Computed values

Formula  Symmetry  System  Method  Electronic DOS in a window of about ±0.4 eV centered on the Fermi energy [states/eV per atom]
Ga4In4SSe6Te  Amm2  -  SCAN  0.050
N2TaW  P3m1  under -1.2% of biaxial strain in the (0001) plane  revTPSS  0.375
CHf2Sn MAX phase  -  -  DFT-LDA  0.358
alpha-ThSi2-type LaSi2  -  Sr substituting for La, 1 in 10  DFT (PBEsol)  0.475